Simulation summary

Task: estimate the r2SCAN50 result for ordered GeSe0.25Te0.75 (space group Cmmm).
Answer: volume 25 Å³/atom

Q: What does r²SCAN give for ordered CuGa0.5In1.5 (space group P-4m2)?
A: The volume is 20 Å³/atom.

Task: estimate the SOGGA result for Sn6SSe3Te2 (space group Pmm2).
Answer: volume 27 Å³/atom

Task: estimate the PBEsol result for Cd2HgS2Te (space group Imm2) (+3% biaxial strain in the (010) plane).
Answer: volume 29 Å³/atom